bare Ge(100), with buckled dimers (p(2×2)), band of the rock of CH3 bonded to Si (mixed with the antisymmetric Si-C stretch of CH3 bonded to Si; the 3rd highest in wavenumber of 3 such; 2 modes per cell) at the reacting site after the step SiMe3(NMe2) → SiMe3* + NMe2*, 1.3 nm² cell / r2SCAN+rVV10 (remark: the product may have lower forms) / share of the assigned vibration in the band: 67 %